Computed values

1. gas-phase reaction Ti(OtBu)4 → Ti(OH)(OtBu)3 + Me2C=CH2: r²SCAN-D4//PBE0-D3(BJ) (remark: not checked against measurements) one-step activation enthalpy at 298 K 203.7 kJ mol⁻¹
2. isolated neutral H–Fe diatomic system, lowest electronic state obtained, classical binary collision, repulsive part of the potential only, iron on hydrogen at rest, incident energy in the lab frame: scalar-relativistic r²SCAN (remark: not checked against measurements) S_n at 5640 eV 147 eV Å², S_n at 16921 eV 205 eV Å², S_n at 56402 eV 237 eV Å², S_n at 169205 eV 204 eV Å²
3. diamond cubic Si, pair made of a fluorine interstitial and substitutional antimony, net charge 0 e: r2SCAN (remark: such values missed their lab check; one k-point can split like atoms by about 0.3 eV; the frozen core may make Si's shifts 10 to 20% too large) Si 2p E_B(defective) − E_B(pristine) in the initial-state picture for an atom 0.5 Å from the defect centre 0.48 eV, average change in silicon 2p binding energy from its perfect-crystal value for 3 atoms 2.5 Å from the defect center (initial-state approximation) -0.21 eV, average change in silicon 2p binding energy from its perfect-crystal value for 3 atoms 3.9 Å from the defect center (initial-state approximation) -0.09 eV, average change in silicon 2p binding energy from its perfect-crystal value for 3 atoms 4.0 Å from the defect center (initial-state approximation) 0.29 eV, average change in silicon 2p binding energy from its perfect-crystal value for 3 atoms 4.5 Å from the defect center (initial-state approximation) -0.11 eV, Si 2p E_B(defective) − E_B(pristine) in the initial-state picture for an atom 4.6 Å from the defect centre 0.06 eV
4. amorphous Al2O3 between TiN(001) electrodes with 5.2 more O per nm², O atom (bonded to 2 Al at 1.83 to 1.89 Å and 1 La at 2.39 Å; bonded to the added La; 4.2 Å into the amorphous Al2O3 from the electrode's outer plane) at La on Al's site (3.6 Å into the amorphous Al2O3 from the electrode's outer plane) in a stack: r2SCAN (remark: one small model of the interface; the stack has a lower, rebuilt form; includes a wider rearrangement of the stack; atoms move off their sites) Bader charge on O in the ground state -1.60 e, electron gain on the core-hole atom in bands within about 1 eV of the Fermi level 0.00
5. polar orthorhombic (Pca21) HfO2 with Al on 12.5% of the cation sites, Ti on 6.25% of the cation sites and compensating vacancies on 3.12% of the O sites, stress-free, one quasi-random Hf26Al4Ti2O62 cell, single domain, axis 1 the long one and 3 along the polarization as counted from fluorite: LDA (remark: not checked against measurements) elastic stiffness constant C44 67 GPa, elastic stiffness constant C55 46 GPa, elastic stiffness constant C66 93 GPa
6. bare Co(0001), ordered monolayer of the carboxylic acid C9H18O2 (R-COOH → RCOO* + ½ H2, R = octyl): BEEF-vdW on rev-vdW-DF2 geometries (remark: not checked against measurements; a small difference, which magnifies errors) differential reaction energy per molecule from 3.81 to 4.76 molecules/nm² (negative = favorable) -1.0 eV, differential reaction energy per molecule from 4.76 to 5.44 molecules/nm² (negative = favorable) 0.0 eV
7. Nb (Im-3m), tungsten diffusing by the vacancy mechanism, on the Nb sublattice, in a pair with one Nb vacancy: r2SCAN Q_Bader(W), lowest-energy state -1.10 e, W magnetic moment in the lowest-energy configuration 0.0 μB, ΔV_rel (ground state) -10.3 Å3, nearest tungsten-niobium separation in the lowest-energy state 2.79 Å
8. monoclinic HfO2, cobalt interstitial, charge +2, spin 1/2, about Ci symmetry, nucleus: O with 4 Hf at 2.17 to 2.23 Å, 3.1 Å from the atom with the most spin, mean of 2 alike: HSE06 isotropic ¹⁷O hyperfine constant A_iso -0.36 MHz, ¹⁷O axial hyperfine parameter b with A∥ = a + 2b -0.56 MHz, C_Q(¹⁷O) -0.63 MHz, η_Q 0.73, local spin population from Voronoi analysis 0.001 electrons, p contribution to the site's PAW-sphere spin magnetisation 0.001 electrons
9. Si dangling bond back-bonded to three C atoms near the SiO2/4H-SiC(11-20) interface, 0.8 Å into the 4H-SiC from interface 1, total charge 0, reaction: Si• + H2 → Si-H + H: LC-ωPBE (remark: one path at one site in one model; the same calculation in HSE06 missed its lab check) relative energy of the initial state (zero: separated neutral dangling bond and H2 gas molecule) 0.12 eV, saddle-point energy relative to the neutral dangling bond and H2 at infinite separation 0.79 eV, final-state energy on the reaction path, measured from the unreacted neutral dangling bond and isolated H2 0.62 eV, reaction energy referenced to isolated reactants, with the products fully separated 0.55 eV
10. bilayer of WSSe (Se-W-S from the bottom) on WSSe (S-W-Se from the bottom) midway between AbA BcB and AbA CaC stacking, sites labeled bottom to top, uppercase for anions and lowercase for cations: r²SCAN+rVV10 (remark: not checked against measurements) total energy minus that of the AbA BcB stacking sequence 12.68 meV per unit cell, vertical distance between the nearest atomic planes of adjacent layers 3.429 Å
11. gas-phase oxidative-addition pathway from Pt(CH3)2 + CH3CH2I to Pt(C2H5)(CH3)2I: ωB97M-V//ωB97X-D3(BJ) (remark: this method missed its lab check on activation energies; backside and radical paths weren't searched) enthalpy of the singlet transition state relative to the separated reactants at 298 K -15.4 kJ mol⁻¹
12. surface-hydroxylated m-ZrO2(-111) (4.5 OH_br/nm²), surface Zr atom (bonded to 6 O, and to F of the adsorbate; 1.5 Å below the adsorbate-free surface's top heavy atom) beside reacted XeF2 (split into Xe (with no bond to the surface) and 2 × F (on Zr)), surface coverage 0.75 nm⁻²: HSE06 ΔSCF on r²SCAN+rVV10 geometries (remark: its lab check passed, but had no case like this; its calibration, in a metal, may not carry over; other products may be lower; less sure for a transition metal in a compound) Zr 3d5/2 BE (vs. E_vac of the adsorbate-free surface, one-point calibration to experiment) 186.00 eV
13. InGaZnO4 (P2/m), pair made of a fluorine interstitial and an aluminum-for-zinc substitution, Ga and Zn ordered in rows, charge 0, atom: F with 1 Al at 1.83 Å, 1 Ga at 1.90 Å, 1 Zn at 2.11 Å and 3 O at 2.28 to 2.33 Å, part of the defect: PBEsol ΔSCF on r²SCAN geometries (remark: such values missed their lab check, which had only other elements) F 1s binding energy minus that of fluorine substituting for oxygen in charge state +1 -0.41 eV
14. bare ruthenium(0001), reaction HfCpCl3 → C5H4Cl3Hf* + H* (by C-H scission; HfCpCl3 = trichloro(cyclopentadienyl)hafnium) at a full inhibitor layer of (dimethylamino)trimethylsilane (bound by SiMe3(NMe2) → SiC5H14N* + ½ H2; 1.9 per nm²), in-plane cell area 1.57 nm²: rev-vdW-DF2//r²SCAN+rVV10 (remark: not checked against measurements; the inhibitors move aside, over an unknown barrier) reaction energy from the separated reactants to the adsorbed products -0.87 eV
15. alpha-quartz SiO2 (P3221), pair made of a hydrogen interstitial and a gallium-for-silicon substitution, charge +1, spin 1/2, about C1 symmetry, nucleus: O with 1 Si at 1.60 Å and 1 Ga at 1.74 Å, 3.01 Å from the atom with the most spin: r²SCAN on HSE06 geometries (remark: HSE06, which gave the structure, may spread the hole too far; in a test radical the isotropic part was over 25% off the all-electron value) isotropic ¹⁷O hyperfine constant A_iso -6.39 MHz, ¹⁷O axial hyperfine parameter b with A∥ = a + 2b -14.3 MHz
16. 5-layer MoSe2 slab with the stacking sequence AbA-CaC-AbA-CaC-AbA, sites labeled bottom to top, uppercase for anions and lowercase for cations: LDA (remark: not checked against measurements) computed bandgap energy 0.8 eV
17. gas-phase dissociation PhCOOH → Ph + HOCO, parent molecule: benzoic acid: PBE0-D3(BJ)//ωB97X-D3(BJ) (remark: not checked against measurements) energy required to break the bond at T = 0 K 4.54 eV
18. amorphous In-Ga mixed oxide with a molar In-to-Ga ratio of 2:1, O atom (bonded to 4 In at 2.13 to 2.31 Å), no defects, quench #1: HSE06 on r²SCAN geometries (remark: such values missed their lab check; a learned potential made the glass) C_Q (e²qQ/h) of ¹⁷O -2.83 MHz
19. pristine TiN(100), C atom (bonded to 2 O and C) of intact adsorbed acetic acid, surface coverage 0.86 nm⁻²: RPBE ΔSCF on r²SCAN+rVV10 geometries (remark: not checked against measurements) C 1s core-level shift (CLS) referenced to C with 2 O and one C as neighbors in the free AcOH molecule, with the surface's pre-adsorption work function added -4.83 eV
20. Rh (Fm-3m), free-standing 0.88 nm thick (111) film, 4 atomic layers: RPBE on rescaled r²SCAN geometries maximum atomic magnetic moment 0.00 μB
21. 2H-MoS2 (P63/mmc), I on S's site: HSE06 (remark: a charge may not be stable; this method missed its lab check) minimum stable charge q_min -1 e
22. C54 TiSi2 (Fddd), molybdenum-for-titanium substitution: r2SCAN (remark: not checked against measurements) relaxation volume ΔV_rel -2.9 Å3, biaxial strain coefficient of the formation energy, (001) plane, tensile strain positive 42 meV/%, strain derivative of the defect formation energy under uniaxial tension along [100] 19 meV/%
23. atomic chlorine adsorbed as a layer on Al/Ru-terminated RuAl(110), slab cell with a surface area of 1.01 nm²: optB88-vdW//rev-vdW-DF2 (remark: not checked against measurements) adsorbate formation energy averaged over the layer, 1.0 nm⁻², with the chemical potential set by Cl2(g) -2.27 eV, adsorbate formation energy averaged over the layer, 3.0 nm⁻², with the chemical potential set by Cl2(g) -2.28 eV, adsorbate formation energy averaged over the layer, 4.9 nm⁻², with the chemical potential set by Cl2(g) -2.27 eV, adsorbate formation energy averaged over the layer, 5.9 nm⁻², with the chemical potential set by Cl2(g) -2.27 eV, adsorbate formation energy averaged over the layer, 7.9 nm⁻², with the chemical potential set by Cl2(g) -2.22 eV, adsorbate formation energy averaged over the layer, 9.9 nm⁻², with the chemical potential set by Cl2(g) -1.95 eV
24. anatase modification of TiO2, (001)-oriented film under -2% biaxial strain, space group I41/amd: DD-PBE0 on r²SCAN+rVV10 geometries (remark: not checked against measurements) computed bandgap energy 3.7 eV